Calculated properties

Pt single atom + V_S(top) in free-standing 1H-NbS2 monolayer; rev-vdW-DF2 (remark: not checked against measurements; from below, a trap on the path costs more to leave); permeation barrier through the sheet from the upper side, relative to the adsorption site where the atom lands 2.26 eV; penetration barrier from below, relative to the landing site 0.99 eV
lone calcium adatom on suspended monolayer 1H-MoS2 with a molybdenum monovacancy; RPBE on r²SCAN+rVV10 geometries (remark: not checked against measurements; a trap on the path costs more to leave; assumes that the spin changes freely; leaving the opening costs more); through-sheet diffusion barrier from where the atom lands 0.51 eV
Ca single atom on divacancy-defective freestanding h-BN monolayer; RPBE on r²SCAN+rVV10 geometries (remark: not checked against measurements; leaving the opening costs more); through-sheet diffusion barrier from where the atom lands 2.30 eV
W adatom on freestanding pristine h-BN monolayer, biaxially stretched by 6%; RPBE on r²SCAN+rVV10 geometries (remark: not checked against measurements; assumes that the spin changes freely); through-sheet diffusion barrier from where the atom lands 2.20 eV